Calculated properties

Task: estimate the HISS result for Pt substituting for Au (Pt_Au) in hexagonal Ba-Au-Cu compound BaAuCu [P-6m2, No. 187] (on 1 of 8 sublattice sites) (remark: doubtful).
Answer: electronic DOS in a window of about ±0.4 eV centered on the Fermi energy 0.295 states/eV per atom

Q: What does r2SCAN+SOC give for Mg9In2Al [P4/mmm]?
A: The electronic DOS in a window of about ±0.4 eV centered on the Fermi energy is 0.376 states/eV per atom.